{"compound": "ordered La₂Se₀.₅S₁.₅Po", "space_group": "Cm, no. 8", "method": "DFT (PBEsol)", "static dielectric constant κ": 16.5}
{"compound": "InVO4", "space_group": "Pnc2", "method": "r2SCAN meta-GGA", "computed VBM–CBM gap [eV]": 2.57}